DFT results

According to r2SCAN on r2SCAN+rVV10 geometries, an O atom (in COS; bonded to C) of reacted COS (inserted into a surface Si-Si bond) on H–Si(100)(2×1) with one Si–H bond per dimer atom (coverage 0.85 per nm²) (remark: other products may be lower; less sure, as electrons probably drifted into a level that the hole pulls down) has a Bader charge of O (with the core hole, counting its charge) of -0.69 e and an adsorbate's gain of Bader electrons with the core hole (which overstates the charge transfer) of 0.48. According to r2SCAN on r2SCAN+rVV10 geometries, a surface O atom (bonded to 3 Al; 1.4 Å below the surface's top heavy atom; one of 5 alike) of Al2O3(1-102) (α phase, hydroxylated, terminal OH: 4.1 nm⁻², bridging OH: 4.1 nm⁻²) has a Bader charge of O (ground state) of -1.65 e and a Bader charge of O (with the core hole, counting its charge) of -0.92 e. According to r2SCAN on r2SCAN+rVV10 geometries, an O atom (bonded to C and Si) of gaseous methoxytrimethylsilane (SiMe3(OMe)) (isolated molecule) has a Bader charge of O (ground state) of -1.39 e and a Bader charge of O (with the core hole, counting its charge) of -0.77 e. At the r2SCAN on r2SCAN+rVV10 geometries level, an O atom (bonded to C, and to Si of the surface) of intact adsorbed acetic acid on clean Si0.5Ge0.5(100)-p(2×2) with buckled dimers (coverage 0.82 per nm²) (remark: one random arrangement of the alloy; less sure, as electrons probably drifted into a level that the hole pulls down) shows a Bader charge of O (with the core hole, counting its charge) of -0.82 e and an adsorbate's gain of Bader electrons with the core hole (which overstates the charge transfer) of 0.33. According to r2SCAN, an interstitial C atom in monoclinic ZrO2 (No. 14) (charge +2) has a Bader charge of O (mean over 2 atoms 1.3 Å from the defect's centre) of -1.31 e, a Bader charge of Zr (one atom 2.4 Å from the defect's centre) of 2.63 e, a Bader charge of O (one atom 2.4 Å from the defect's centre) of -1.33 e, a Bader charge of O (one atom 2.5 Å from the defect's centre) of -1.28 e, a Bader charge of O (one atom 2.6 Å from the defect's centre) of -1.28 e and a Bader charge of Zr (one atom 2.6 Å from the defect's centre) of 2.62 e. According to r2SCAN on r2SCAN+rVV10 geometries, an O atom (in O2; bonded to O, and to N of the surface) of reacted O2 (split into O (on N) and O (on Si)) on amorphous Si3N4 with 4.3 NH2 and 4.3 NH per nm² (coverage 0.86 per nm²) (remark: one small patch, and a learned potential made the glass; the surface is metastable, as it has a lower form; other products may be lower) has a Bader charge of O (ground state) of -0.28 e. According to r2SCAN, Ag at the Zn position in zinc oxide (ZnO) (charge -1, atom: O with 3 Zn at 1.91 to 1.92 Å and 1 Ag at 2.30 Å, 2.3 Å from the defect) has a Bader charge of O (ground state) of -1.24 e and a change in the Bader charge of O (from the perfect crystal) of 0.03 e. At the r2SCAN level, an O atom (bonded to 1 Ti at 1.82 Å and 1 Hf at 1.95 Å with an angle of 119°; 1.9 Å into the monoclinic HfO2(010) from the electrode's outer plane) in a stack of (010)-oriented monoclinic HfO2 between two (001)-oriented TiN electrodes with O added at an areal density of 3.7 nm⁻² (remark: one small model of the interface) shows a Bader charge of O (ground state) of -1.20 e and a gain of electrons on the atom with a core hole (in the bands within about 1 eV of the Fermi level) of 0.00. At the r2SCAN level, an In antisite on the Ga site in indium gallium zinc oxide (InGaZnO4) (No. 10) (Ga and Zn ordered in rows, charge 0, atom: O with 4 In at 2.08 to 2.22 Å, 2.1 Å from the defect) shows a Bader charge of O (ground state) of -1.29 e and a change in the Bader charge of O (from the perfect crystal) of 0.01 e. According to r2SCAN on r2SCAN+rVV10 geometries, an O atom (in a molecule with no bond to the surface; bonded to P; accepting 2 H bonds from O) of intact adsorbed BuPO3H2 on α-cristobalite SiO2(101) with 4.9 single silanols per nm² (coverage 0.61 per nm²) has a Bader charge of O (ground state) of -1.49 e, a Bader charge of O (with the core hole, counting its charge) of -0.84 e and an adsorbate's gain of Bader electrons with the core hole (which overstates the charge transfer) of 0.11. According to r2SCAN on r2SCAN+rVV10 geometries, an O atom (bonded to C; 5.3 Å above the adsorbate-free surface's top heavy atom) of intact adsorbed Mo(CO)6 on pristine monoclinic HfO2(-111) (coverage 0.76 per nm²) has a Bader charge of O (ground state) of -1.14 e, a Bader charge of O (with the core hole, counting its charge) of -0.68 e and an adsorbate's gain of Bader electrons with the core hole (which overstates the charge transfer) of 0.16. According to r2SCAN, an O atom (bonded to 3 W at 2.21 to 2.40 Å and 2 Hf at 2.29 to 2.36 Å; 1.5 Å into the monoclinic HfO2(010) from the electrode's outer plane) in a stack of W(110)/m-HfO2(010)/W(110) (+5.6 O/nm²) (remark: one small model of the interface) has a Bader charge of O (ground state) of -1.33 e and a gain of electrons on the atom with a core hole (in the bands within about 1 eV of the Fermi level) of 0.00. At the r2SCAN on r2SCAN+rVV10 geometries level, an O atom (bonded to Ru, and to Ti of the surface; one of 4 alike) of intact adsorbed RuO4 on pristine TiN(100) (coverage 0.86 per nm²) (remark: partly dissociated, with a bond stretched by over 18%) shows a Bader charge of O (ground state) of -0.95 e, a Bader charge of O (with the core hole, counting its charge) of -0.66 e and an adsorbate's gain of Bader electrons with the core hole (which overstates the charge transfer) of 0.80. At the r2SCAN level, Al at the Y position in cubic Y2O3 (No. 206) (charge 0, on the Y site with 6 O at 2.25 to 2.33 Å, atom: O with 1 Al at 1.85 Å and 3 Y at 2.36 to 2.40 Å, 1.8 Å from the defect) shows a Bader charge of O (ground state) of -1.56 e and a change in the Bader charge of O (from the perfect crystal) of -0.09 e. According to r2SCAN on r2SCAN+rVV10 geometries, an O atom (bonded to C) of gaseous isocyanic acid (HNCO) (isolated molecule) has a Bader charge of O (ground state) of -1.14 e and a Bader charge of O (with the core hole, counting its charge) of -0.59 e. At the r2SCAN level, an interstitial N atom in ordered Hf0.5Zr0.5O2 (No. 7) (polar orthorhombic phase, Hf and Zr in alternate (001) planes, charge +3, atom: O with 1 N at 1.43 Å, 2 Hf at 2.17 to 2.61 Å and 1 Zr at 2.39 Å, 1.4 Å from the defect) shows a Bader charge of O (ground state) of -0.84 e and a change in the Bader charge of O (from the perfect crystal) of 0.48 e.